Crystal & Space group & System & Functional & Remark & Result \\
\hline
HfC & Fm3̄m, no. 225 & Si hopping between interstitial positions & DFT (r2SCAN) & not checked against measurements & migration energy for three-dimensional diffusion 2.49 eV; solution energy at the highest saddle point, relative to bulk Si 8.11 eV \\
product complex of the gas-phase ligand exchange MoOCl4 + Al(N(CH3)2)3 → MoO(N(CH3)2)Cl3 + Al(N(CH3)2)2Cl & - & spin singlet & PW6B95-D3(BJ)//ωB97X-D3(BJ) & not checked against measurements & ΔH_298 with respect to the isolated reactants -103.8 kJ/mol \\
elementary step HCOOH* → HCOO* + H* on the Ir(111) surface precovered by 2.5 Me-amd nm⁻² & - & 1.61 nm² cell, Me-amd: N,N'-dimethylacetamidinate & harmonic transition-state theory on rev-vdW-DF2 & this method missed its lab check on clean surfaces' barriers; the barrier may be too high, as the path starts above the reactants' lowest state & log10 of the forward rate constant in s⁻¹ at 200 °C 8.6; log10 of the forward rate constant in s⁻¹ at 300 °C 9.1; log10 of the forward rate constant in s⁻¹ at 400 °C 9.4; log10 of the reverse rate coefficient in s⁻¹ per surface site at 300 °C, for unit coverages of the reacting species 6.3 \\
a-InGaO (In:Ga = 1:2) & - & O atom (bonded to 1 In and 2 Ga; 3.09 Å from the defect) at an O vacancy (charge +2; the missing O was bonded to 1 In and 2 Ga; nearest metals Ga at 2.1 Å, In at 2.1 Å, Ga at 2.2 Å, Ga at 2.6 Å and Ga at 3.4 Å) & LAK on r²SCAN geometries & such values missed their lab check; a learned potential made the glass & C_Q (e²qQ/h) of ¹⁷O 4.61 MHz \\
wurtzite ZnS with 33.3% Mg on the cation sublattice & - & zero stress, single Zn₃₂Mg₁₆S₄₈ SQS, monodomain state & DFT (PBEsol) & not checked against measurements & piezoelectric strain constant d33 5.0 pm/V; piezoelectric strain constant d31 -2.7 pm/V; piezoelectric strain constant d15 -6.5 pm/V; film piezoelectric modulus d33,f under substrate clamping, along c 2.97 pm/V \\
GaN & - & substitutional S impurity at the N site adjacent to the F interstitial, ground-state structure at each charge state q & hybrid DFT (HSE06) & not checked against measurements & Ω_rel at q = 0 19.8 Å^3; strain derivative of the formation energy in charge state 0 under tensile biaxial strain in the (001) plane -358 meV/%; rate of change of the formation energy with uniaxial-stress tensile strain along [100], q = 0, lowest value over orientations -127 meV/%; maximum ∂E_form/∂ε over orientations, uniaxial tension along [100] with lateral relaxation, charge state 0 -110 meV/% \\
a-InZnO (In:Zn = 1:1) & - & O atom (of those within 4 Å) whose 1s level changes most at an O vacancy holding one H (charge +1) & LAK ΔSCF on r²SCAN geometries & not checked against measurements; a learned potential made the glass; without the cell's charged background, about 0.2 eV higher per unit of positive charge; some sites aren't minima in HSE06; some sites include a lasting rearrangement of the glass & average O 1s binding energy shift of 21 sites with respect to the O average in the defect-free film 0.07 eV; lowest O 1s core-level shift among 21 sites, relative to the mean O 1s binding energy of the defect-free film -0.46 eV; XPS binding-energy shift of O 1s from the oxygen average in the defect-free film (highest value among 21 sites) 0.39 eV; site-averaged oxygen 1s core-electron binding energy shift (ΔCEBE) for the 7 sites bonded to 2 indium and 2 zinc atoms, relative to the oxygen mean in the defect-free film 0.05 eV; site-averaged oxygen 1s core-electron binding energy shift (ΔCEBE) for the 7 sites bonded to 3 indium and 1 zinc atoms, relative to the oxygen mean in the defect-free film 0.21 eV; site-averaged oxygen 1s core-electron binding energy shift (ΔCEBE) for the 3 sites bonded to 1 indium and 3 zinc atoms, relative to the oxygen mean in the defect-free film 0.14 eV \\
Re & P6₃/mmc, no. 194 & unsupported 0.63-nm-thick nanosheet with (101̄1) faces, made, thickness 6 atomic layers, rhenium outermost on each face, cut 0.35 Å above the subsurface layer, 300 K, current flow in the [12̄10] direction, resolved by atomic-sphere projection & DFT (r2SCAN) & - & relative contribution of atomic layer 1 from the top to the ballistic conductance 18.9 %; relative contribution of atomic layer 2 from the top to the ballistic conductance 18.8 %; relative contribution of atomic layer 3 from the top to the ballistic conductance 12.3 %; relative contribution of atomic layer 4 from the top to the ballistic conductance 12.3 %; relative contribution of atomic layer 5 from the top to the ballistic conductance 18.7 %; relative contribution of atomic layer 6 from the top to the ballistic conductance 18.9 % \\
Cl/β-Si₃N₄(0001) (reconstructed, no other adsorbates, Cl coverage 5.3 nm⁻²) & - & removal of one surface atom as SiCl4(g), simulation cell with a 1.50 nm² cross-section parallel to the surface & r²SCAN+rVV10 & not checked against measurements; a rebuilt layer, which a real surface needn't reach; an upper bound & lowest-energy removal cost among the sites examined, any ligands taken off the surface 8.85 eV \\
amorphous SiO₂ surface with 1.4 free OH/nm² & - & etch step (*O)SiF3 + HF(g) + HF(g) → *OH + HF(g) + SiF4(g) (HF breaking the last Si-O back bond, with a second HF as the proton's relay; once the site has reacted with 2 HF), reaction site: Si, initial bonds to F: 1.56, 1.57 and 1.58 Å, to O: 1.59 Å, bond broken: 1.59 Å, cell area: 1.45 nm² & transition-state theory on rev-vdW-DF2//r²SCAN+rVV10 & r2SCAN+rVV10 missed its lab check on barriers; a higher saddle may lie on the way; one patch of a glass that a learned potential made; one site of one small amorphous model; the products lie above the transition state; the surface is metastable, as it has a lower form & base-10 logarithm of the first-order rate constant in s⁻¹ for reaction of the adsorbed reactant at 25 °C -3.4; base-10 logarithm of the first-order rate constant in s⁻¹ for reaction of the adsorbed reactant at 250 °C 3.0; base-10 logarithm of the first-order rate constant in s⁻¹ for reaction of the adsorbed reactant at 600 °C 6.3 \\
NH₂/H-terminated AlN(101̄0) (one NH₂ on each surface Al, one H on each surface N) & - & band of the antisymmetric Al-N stretch of NH bonded to three Al (one mode per cell) at the reacting site after the step N-H* + HfCl4 → N-HfCl3* + HCl, cell covering 0.9 square nanometres & r²SCAN+rVV10 & noisy force constants; the product may have lower forms & Cartesian interatomic force constant along the bond 9.8 eV/Å² \\
amorphous HfO2 on amorphous In3GaZn2O8 & - & O vacancy (charge +2; 0.4 Å into the amorphous HfO2 from the interface; nearest its centre are Zn at 2.0 Å, O at 2.3 Å and In at 2.3 Å) in a stack & PBEsol on HSE06 geometries & atoms' shifts narrowly missed their lab check; one small model of the interface; includes a wider rearrangement of the stack; atoms move off their sites & defect-induced O 1s BE shift in the initial-state approximation (one atom, 2.7 Å from the defect center) 0.46 eV; initial-state O 1s core-level shift (CLS) in binding energy due to the defect for a single atom at 2.9 Å from its centre (lower in value of 2 inequivalent sites there) -0.32 eV; initial-state O 1s core-electron binding energy shift (ΔCEBE) induced by the defect on one atom lying 2.9 Å from its centre, the higher in value of 2 classes at that radius 0.19 eV; defect-induced O 1s BE shift in the initial-state approximation (one atom, 3.0 Å from the defect center) 0.16 eV; defect-induced O 1s BE shift in the initial-state approximation (one atom, 3.2 Å from the defect center) 0.10 eV; defect-induced O 1s BE shift in the initial-state approximation (one atom, 3.4 Å from the defect center) 0.00 eV \\
clean Ta-terminated θ-TaN(0001) & - & ordered monolayer of the thiol C10H5F17S (R-SH → RS* + ½ H2, R = 1H,1H,2H,2H-perfluorodecyl), molecular coverage 3.36 nm⁻², 1 per periodic cell & BEEF-vdW on rev-vdW-DF2 geometries & not checked against measurements; the uncoated surface has a lower, rebuilt form & monolayer formation energy per molecule from the uncoated substrate and the vapor (negative values favorable) -3.41 eV \\
the aqueous oxidation of the Si-H bond of SiH(SiH3)2-H (a cluster model of silicon) by HO2⁻ & - & no further explicit waters, etchant at 1 mol/L, multistep oxidation & PBE0-D3(BJ)/SMD//B3LYP-D4 & this method missed its lab check; in ωB97M-V/SMD it lies below a neighboring minimum, so is no barrier from that side; with so few waters the separated reactants lie too high, so the etchant seems too reactive & activation free energy from the separated reactants to the first transition state (Si–O bond formation) at 25 °C 25.6 kJ/mol \\
bulk Cu₂O crystal & Pn-3m & etch reaction 1/2 Cu2O(s) + HCl(g) + TMEDA(g) → CuCl(TMEDA)(g) + 0.5 H2O(g) (TMEDA = tetramethylethylenediamine) & r²SCAN+rVV10 & - & overall reaction energy, normalised to the number of atoms removed -0.43 eV \\
hafnon (HfSiO₄) & - & substitutional Al impurity at the Si site adjacent to an O monovacancy, charge 0, spin 1/2, about Cs symmetry, nucleus: O with 1 Al at 1.72 Å and 2 Hf at 2.11 to 2.13 Å, 1.72 Å from the atom with the most spin & r²SCAN on HSE06 geometries & - & integrated spin magnetization in the atom's Voronoi volume 0.056 electrons \\
amorphous In-Ga-Zn oxide (In:Ga:Zn = 1:3:6) & - & H atom (neighbours Zn at 1.59 Å (which has 3 O), Zn at 1.73 Å (4 O), Ga at 2.13 Å (3 O); nearest O at 2.43 and 2.59 Å) at an O vacancy with one H 2.3 Å away (charge 0; as H on metal; the missing O was bonded to 1 Ga and 2 Zn; the metals nearest to the vacant site are Ga at 1.7 Å, Zn at 1.8 Å, Zn at 2.2 Å, Zn at 2.6 Å and Ga at 3.2 Å) & LAK on r²SCAN geometries & not checked against measurements; a learned potential made the glass; this form is never the stable one in HSE06 & isotropic part of the ¹H hyperfine tensor 203 MHz; smallest-magnitude eigenvalue of the ¹H hyperfine matrix 199 MHz; A_mid(¹H) (hyperfine principal value of intermediate magnitude) 201 MHz; ¹H A-tensor principal value (largest by absolute value) 210 MHz \\
4H-SiC & - & substitutional Rh impurity at the Si site, 4H polytype, charge -2, spin 3/2, on the hexagonal site of Si, about C3v symmetry, nucleus: Si with 4 C at 1.83 to 1.90 Å, 3.08 Å from the atom with the most spin, mean of 3 alike & DD-PBE0 on HSE06 geometries & - & integrated spin magnetization in the atom's Voronoi volume 0.038 electrons \\
ordered Mg₀.₅Zn₀.₅O & Pmc2₁, no. 26 & Ag interstitial, atomically ordered alloy & hybrid DFT (HSE06) & a lower state may be missing; this method missed its lab check & max. stable charge state q 2 e; minimum stable charge q_min 0.00 e \\
amorphous In-Zn oxide (In:Zn = 2:1) & - & hydroxyl's O at interstitial H (charge +1) & r²SCAN with a full core hole & such values missed their lab check; a learned potential made the glass; some sites aren't minima in HSE06; some sites include a lasting rearrangement of the glass & O K-edge onset for O bonded to 3 In (σ = 0.25 Mb, 1 eV broadening, calibrated to expt. ZnO peak, avg. of 10 sites) 533.36 eV; average O K-edge XAS onset for the 3 atoms with 1 In and 1 Zn nearest neighbors (σ_abs = 0.25 Mb, 1 eV broadening, calibrated against the measured peak of ZnO) 532.89 eV; average O K-edge XAS onset for the 4 atoms with 1 In and 2 Zn nearest neighbors (σ_abs = 0.25 Mb, 1 eV broadening, calibrated against the measured peak of ZnO) 533.42 eV; O K-edge XAS centroid (528–548 eV, 1 eV broadening, calibrated to the measured ZnO peak, averaged over 32 sites) 539.27 eV; centre of gravity of the oxygen K-edge X-ray absorption from 528 to 548 eV, with 1 eV broadening and the energy scale set by the measured ZnO peak, smallest of 32 site values 538.80 eV; O K-edge absorption centroid (528–548 eV, 1 eV broadening, calibrated to the measured ZnO peak, maximum over 32 sites) 539.70 eV \\
ordered AlSb₀.₇₅As₀.₂₅ & P4̄3m, no. 215 & substitutional Au impurity at the Al site, atomically ordered alloy & DD-RSH-CAM & - & max. stable charge state q 0.00 e; minimum stable charge q_min -2 e \\
the reaction SiH2Cl2* → SiHCl2* + H* on Si-terminated TaSi2(10-12) precovered with 9.2 Cl per nm² & - & 1.53 nm² cell & harmonic transition-state theory on r²SCAN+rVV10//rev-vdW-DF2 & the same calculation in rev-vdW-DF2 missed its lab check on clean surfaces' barriers; the surface itself rearranges; the layer rearranges into a lower form than its reference; it may split as it lands; the layer has a lower arrangement that the search missed; the barrier may be too high, as the path starts above the reactants' lowest state; counts from the reactant's rearranged layer; the top may be too high, as its layer is in a higher form than the reactant's; may include a further rebuilding of the surface; the layer is metastable & log10 of the forward rate constant in s⁻¹ at 200 °C -13.8; log10 of the forward rate constant in s⁻¹ at 300 °C -9.3; log10 of the forward rate constant in s⁻¹ at 400 °C -6.2 \\
rock-salt TaC & Fm-3m & In migration by the vacancy mechanism, path: the lowest for long-range travel, on Ta's site, paired with a vacancy of Ta & RPBE & a rival form or path lies close; not checked against measurements & lowest principal value of the elastic dipole difference, saddle point minus orientation-averaged ground state (positive = expansive) 5.2 eV; second-largest eigenvalue of the migration dipole tensor P_sad − ⟨Pgs⟩, ground state averaged over its orientations, positive sign for dilation 9.0 eV; maximum eigenvalue of the elastic dipole difference P_saddle − ⟨Pgs⟩, with ⟨ ⟩ the average over orientations (positive = expansive) 32.4 eV \\
CH₃CH₂I* → C₂H₅* + I* on EtCp-precovered Ru(0001) (1.9 EtCp/nm²) & - & 1.59 nm² of surface per periodic cell & optB88-vdW//rev-vdW-DF2 & not checked against measurements & reaction energy at infinite separation of the adsorbed species -1.29 eV \\